Simulation summary

formula  space group  system  functional  remark  result
wurtzite BeO  P6_3mc, No. 186  B replacing Be next to B replacing Be, lowest-energy configuration for each charge state  HSE  not checked against measurements  relaxation volume (charge 0) 2.3 Å³; slope of the formation energy with tensile biaxial strain in the (001) plane (charge 0) -77 meV/%; slope of the formation energy with tensile strain under uniaxial stress along [100] (charge 0, minimum over orientations) -176 meV/%; slope of the formation energy with tensile strain under uniaxial stress along [100] (charge 0, maximum over orientations) 79 meV/%
gallium arsenide GaAs  -  Zr replacing Ga, lowest-energy configuration for each charge state  r²SCAN  -  relaxation volume (charge +1, Fermi level at the valence band top) 15.0 Å³; relaxation volume (charge +1, Fermi level at the conduction band bottom) 32.7 Å³; slope of the formation energy with tensile biaxial strain in the (001) plane (charge +1, Fermi level at the valence band top) -78 meV/%; slope of the formation energy with tensile strain under uniaxial stress along [110] (charge +1, Fermi level at the valence band top) -38 meV/%
alpha-quartz SiO2  P3_221, No. 154  Ge replacing Si next to an interstitial Cu atom, lowest-energy configuration for each charge state  HSE  energies and stresses disagree on it; not checked against measurements  relaxation volume (charge +2, Fermi level at the valence band top) 1.3 Å³; relaxation volume (charge +2, Fermi level at the conduction band bottom) 34.9 Å³
monoclinic HfO2  P21/c  Mg on Hf's site next to Ta on Hf's site, in its lowest form at each charge  DD-r2SCAN  the pair may not be bound; not checked against measurements  relaxation volume (charge -3, Fermi level at the valence band top) 7.1 Å³; relaxation volume (charge -3, Fermi level at the conduction band bottom) 3.3 Å³